DFT results

[DFT (r2SCAN)] cubic Au4 Cu16 In3 Tb1 (space group P4̄3m, cubic): ΔH_f = -0.12 eV atom⁻¹
[DFT (r2SCAN)] orthorhombic N1 Ti2 Zr1(100) slab (space group Cmmm, orthorhombic): WF = 4.17 eV
[DFT (r2SCAN)] monoclinic Sc5 Se7 (space group C2/m, monoclinic): volume = 22.2 Å3/atom
[hybrid DFT (HSE06)] pyrochlore La₂Hf₂O₇ (space group Fd3̄m, cubic): calculated E_g (direct) = 5.96 eV, calculated E_g (with SOC) = 5.87 eV, calculated density = 7.95 g/cm3, signed distance to the hull of all other phases (positive above) = -66 meV atom⁻¹ [experiment: density = 7.84 g/cm³ (pyrochlore); La2Hf2O7 (Fd-3m): band gap = 5.6 eV (film, photoconductivity)]
[r2SCAN+rVV10] trigonal Ge2 O6 Sn1 (space group P3̄1m, trigonal): calculated E_g (direct) = 2.45 eV
[G0W0 from r2SCAN] T2-MgAl₂C₂ (space group P3̄m1, trigonal): calculated fundamental band gap from G₀W₀ = 2.79 eV
[DFT (r2SCAN)] La3Ni4Ga4 (space group I-43m): bulk modulus = 96 GPa
[G0W0 with the Bethe-Salpeter equation (from r2SCAN)] monoclinic HfMo₂O₈ (space group C2/c, monoclinic): lowest direct exciton energy (G0W0+BSE) = 3.99 eV, calculated electron–hole binding energy counted in the optical gap E_opt = 1.09 eV